Simulation summary

With MACE-MPA-0 (machine-learned potential), we obtain for IrRh2Ni5 [I4/mmm] a compression modulus of 235 GPa.

With EAM (force field), we obtain for CoPt [P-3m1] a compression modulus of 230 GPa.

With MACE-MPA-0 (machine-learned potential), we obtain for WRuCuNi [Pmmm] a compression modulus of 257 GPa.

Calculations on BiIn2Se [C2/m] with PET-MAD-S 1.6 (machine-learned potential) yield a compression modulus of 57 GPa.

With PET-MAD-S 1.6 (machine-learned potential), we obtain for SnTe4Y2 [C2/m] a compression modulus of 28 GPa.

Calculations on Ag2S2SeTeY2 [P1] with MACE-MPA-0+D3(BJ) (machine-learned potential) yield a compression modulus of 60 GPa.

Calculations on Ba4Mg3Cd [Im-3m] with GGA-PBEsol yield a compression modulus of 19 GPa.

With GGA-PBEsol, we obtain for Ba2CdO2S2Zn [P3m1] a compression modulus of 59 GPa.